First-principles data

r2SCAN+U+rVV10 predicts that α-V2O5 has a magnetization M of 0.00 μB per atom. r2SCAN+rVV10 gives AgBe2AlO4 in P-3m1 a magnetization M of 0.00 μB per atom. HSE06+D3 gives PdPt17S36 in P2/m a magnetization M of 0.00 μB per atom. r2SCAN+rVV10 predicts that TiFeIrGa in F-43m has a magnetization M of 0.00 μB per atom. r2SCAN predicts that Ir2SnSb2 in P63/mmc has a magnetization M of 0.00 μB per atom. r2SCAN+rVV10 predicts that AlSbO4 in Pna21 has a magnetization M of 0.00 μB per atom. r2SCAN gives NaBi7Cu7TcO8Se8 in Pm (remark: the magnetic order is undecided) a magnetization M of 0.12 μB per atom. r2SCAN+rVV10 gives NaRaBiTe3 in Cmcm a magnetization M of 0.00 μB per atom. r2SCAN predicts that Ba2La2Cu5Au in P-3m1 has a magnetization M of 0.00 μB per atom. r2SCAN+rVV10 predicts that NbPS in Immm has a magnetization M of 0.00 μB per atom. r2SCAN gives Sr2MgZnSb2F2 in P-4m2 a magnetization M of 0.00 μB per atom. r2SCAN+rVV10 gives MgNiTe in F-43m a magnetization M of 0.00 μB per atom.